Computed values

Q: What does PBEsol ΔSCF on r²SCAN+rVV10 geometries give for a Si atom (bonded to H and 3 Cl, and to O of the surface) of intact adsorbed SiHCl3 on anatase TiO2(001) hydroxylated to 4.7 terminal OH groups/nm² (adsorbed at an areal density of 0.78/nm²) (remark: its lab check passed, but had no case like this; the real surface's full reconstruction is left out)?
A: The Si 2p3/2 binding energy (referenced to the vacuum level of the adsorbate-free surface, calibrated to one measured line) is 107.85 eV.

Task: estimate the DFT (r2SCAN) result for an O atom (bonded to 2 In and 1 Zn; 2.97 Å from the defect) at an O vacancy (charge 0; the missing O was bonded to 1 In, 1 Ga and 2 Zn; nearest metals Ga at 1.5 Å, Zn at 1.7 Å, Zn at 2.1 Å, In at 2.4 Å and Zn at 3.4 Å) in amorphous 4:2:3 indium-gallium-zinc oxide (remark: such values missed their lab check; a learned potential made the glass).
Answer: ¹⁷O C_Q 5.24 MHz and EFG asymmetry parameter η 0.50

Task: estimate the RPBE//r²SCAN+rVV10 result for the reaction O-H* + BEt3 → O-BEt2* + C2H6 (first ligand exchange) on α-cristobalite SiO2(101) slab with 4.9 single Si–OH groups per square nanometer of surface (1.63 nm² supercell) (remark: not checked against measurements).
Answer: adsorption energy E_ads of the reactant (negative = exothermic) 0.44 eV, overall reaction energy ΔE (isolated reactants → isolated products) -1.18 eV, ΔE_rxn (separated reactants → separated products, best site found) -1.19 eV, ΔE_rxn from separated reactants to products still adsorbed on the surface -0.86 eV and desorption energy E_des of the gaseous product -0.32 eV

Task: estimate the ωB97M-V/C-PCM//B3LYP-D4 result for aqueous Ge-Si scission with HF2⁻ as the etching species (Ge(SiH3)(OH)2-SiH3 cluster for SiGe) (6 extra explicit H2O, [etchant] = 1 M, associative pathway) (remark: this method missed its lab check; no saddle was found, so a constrained structure stands in for it).
Answer: ΔG of TS1 for Ge-F bond formation at 25 °C with respect to the separate reactants 58.1 kJ mol⁻¹